DFT results

formula	case	theory	remark	bond length C-H [Å]	bond length C-In [Å]	height above the adsorbate-free surface's top heavy atom [Å]
α-cristobalite SiO2(101) slab with single (Q3) silanols at a coverage of 4.9 nm⁻²	C atom (in C2H6In; bonded to 3 H and In; one of 2 alike) of the adsorbed product of the step O-H* + InMe3 → O-InMe2* + CH4, at a coverage of 0.61/nm²	r²SCAN+rVV10	the product may have lower forms	1.09	2.14	2.0